DFT results

wurtzite GaN (P6₃mc, #186), Ca–Ca complex (Ca_Ga–Ca_Ga), charge -1, spin 1/2, about Cs symmetry, nucleus: Ca with 4 N at 2.20 to 2.24 Å, part of the defect, 2.24 Å from the atom with the most spin by r²SCAN on HSE06 geometries → CQ(⁴³Ca) -2.92 MHz, atomic spin population (Voronoi partitioning) 0.036 electrons
wurtzite AlN (P6₃mc, #186), Ti–Ca complex (Ti_Al–Ca_Al), charge -1, spin 1/2, about Cs symmetry, nucleus: Ca with 5 N at 2.18 to 2.93 Å, part of the defect, 3.11 Å from the atom with the most spin by PBEsol on HSE06 geometries → CQ(⁴³Ca) -2.21 MHz, atomic spin population (Voronoi partitioning) 0.009 electrons
corundum (Al₂O₃), Ca at the Al position (Ca_Al), charge 0, spin 1/2, about C1 symmetry, nucleus: Ca with 6 O at 2.08 to 2.31 Å, part of the defect, 2.15 Å from the atom with the most spin by r²SCAN on HSE06 geometries → CQ(⁴³Ca) -4.97 MHz, atomic spin population (Voronoi partitioning) 0.014 electrons
beta-Ga2O3 (C2/m), Ca on Ga's site next to Ti on Ga's site, charge +1, spin 1/2, on the Ga site with 6 O at a mean 2.00 Å and the Ga site with 6 O at a mean 2.00 Å, about C1 symmetry, nucleus: Ca with 6 O at 2.14 to 2.30 Å, part of the defect, 2.3 Å from the atom with the most spin by DD-PBE0 on HSE06 geometries (remark: the sign means little, as η is near 1) → CQ(⁴³Ca) -3.92 MHz